MoO2Br2(ads) → MoOBr2(ads) + O(ads) on Mo(321) at a B precoverage of 16.2 nm⁻², lateral cell area: 1.11 nm² by rev-vdW-DF2 (remark: the barrier may be too high, as the path starts above the reactants' lowest state; the surface itself rearranges; the layer rearranges into a higher form than its reference, and a lower one may exist; the search may have missed a lower arrangement of the layer; a lower path, on which other bonds change too, may exist; further bonds break past the saddle) -> Mo-O distance in the transition state (breaking bond) 2.71 Å, magnitude of the transition state's imaginary frequency (rigid slab) 168 cm-1, net Bader charge on the adsorbate in the transition state -2.83 e, zero-point correction to the forward barrier -0.04 eV